Simulation summary

crystal & symmetry & theory & result \\
\hline
Hf$_{6}$MoZn$_{5}$ intermetallic & Cmmm & r2SCAN & avg. Bader charge (Hf) 1.15 e; avg. Bader charge (Mo) -1.47 e; avg. Bader charge (Zn) -1.09 e \\
potassium lead cadmium oxide K$_{2}$PbCdO$_{4}$ & P2/m & r2SCAN & r2SCAN E$_{g}$ w/o SOC 1.20 eV \\
Ni$_{2}$IrZn intermetallic & Cmmm & r2SCAN & bandwidth of hyperbolic dispersion 0.00 eV; mean ε2 over 800–2500 nm (interband only, no Drude term) 47 \\
sodium uranium sulfide Na$_{2}$U$_{3}$S$_{8}$ & C2/m & r2SCAN+rVV10 & principal component of the electric field gradient at the sodium site 0.41 ×10²¹ V/m²; asymmetry parameter of the electric field gradient at Na 0.70; abs(C$_{Q}$) for Na 1.02 MHz; max. NQR freq. (Na) 0.551 MHz \\
C$_{12}$H$_{10}$N$_{2}$O & Pc & r2SCAN+rVV10 & density-of-states mass of conduction electrons 3.0 m₀; effective density of states in the conduction band at 300 K 1.3e+20 cm⁻³; energy separation between the two lowest conduction bands 0.00 eV; effective mass of holes 2.4 m₀; hole density-of-states effective mass 2.8 m₀; effective density of states in the valence band at 300 K 1.2e+20 cm⁻³ \\
Zn$_{3}$(TeO$_{3}$)$_{2}$Cl$_{2}$ & C2/m & r2SCAN+rVV10 & mean Zn Bader volume 10.6 Å3; mean Te Bader volume 20.7 Å3; mean Cl Bader volume 31.8 Å3; mean O Bader volume 14.0 Å3 \\
cesium potassium titanium fluoride Cs$_{2}$KTiF$_{6}$ & Immm & r2SCAN+U & absolute difference between majority- and minority-spin VBM energies 4.63 eV; absolute difference between majority- and minority-spin CBM energies 0.64 eV \\
Gd$_{2}$GeAt$_{2}$ & R$\bar{3}$m & HSE06 & computed smallest direct band-gap energy E$_{g}$,dir 0.53 eV \\